{"compound": "InGaZnO4", "space_group": "P2/m, No. 10", "system": "complex formed by fluorine at the oxygen position and the fluorine interstitial, cation-ordered structure, O site coordinated by 2 Ga + 2 Zn (mean distance 1.99 Å), total magnetic moment 1 μB for q = +1 and 0 μB for q = 0", "method": "HISS", "remark": "such barriers missed their lab check, and real ones can be far lower", "classical electron capture barrier at charge +1 from the configuration coordinate diagram [eV]": 0.22, "Marcus-theory energy barrier to electron capture, initial charge +1 [eV]": 0.41, "E_b,p (classical, CC diagram, q = 0 before capture) [eV]": 0.04, "Marcus hole-capture barrier, q = 0 [eV]": 0.06}